Computed values

| crystal | symmetry | system | theory | result |
|---|---|---|---|---|
| SrGaAlS4 | P4/nbm | Sn substituting for Al, 1 in 4 | TM | total spin moment per cell 0.998 μB; largest local magnetic moment (spin contribution) 0.197 μB |
| MgAu2O4 | C2/c, #15 | neutral magnesium vacancy (V_Mg), calculated in a cell of 28 atoms | optPBE-vdW | total spin moment per cell 1.98 μB; largest local magnetic moment (spin contribution) 0.292 μB |
| CdOsF6 | R-3, #148 | neutral cadmium vacancy (V_Cd), calculated in a cell of 32 atoms | r2SCAN | total spin moment per cell 10 μB |
| CdCN2 | R-3m, #166 | nickel on the cadmium site (Ni_Cd), 1 in every 8 substituted | PBEsol+SOC | total spin moment per cell 1.996 μB; largest local magnetic moment (spin contribution) 1.428 μB; magnitude of the largest atomic orbital magnetic moment 0.144 μB |